Task: estimate the HSE06+MBD-FI (on r2SCAN+rVV10's structures) result for AlGeTe (R-3m) (scheme: MBD-FI, parts: layers).
Answer: exfoliation energy in HSE06+MBD-FI 12.7 meV/Å²

Q: What does HSE06+MBD-FI give for PdTeCl2 (P-1) (scheme: MBD-FI, parts: layers)?
A: The exfoliation energy in HSE06+MBD-FI is 11.3 meV/Å².

Task: estimate the HSE06+MBD-FI (on r2SCAN+D3's structures) result for F2O6P2Zr (P-3m1) (scheme: MBD-FI, parts: layers).
Answer: exfoliation energy in HSE06+MBD-FI 10.4 meV/Å²

Task: estimate the HSE06+MBD-FI (on r2SCAN+D4's structures) result for orthorhombic GeS (Pnma) (scheme: MBD-FI, parts: layers).
Answer: exfoliation energy in HSE06+MBD-FI 28.8 meV/Å²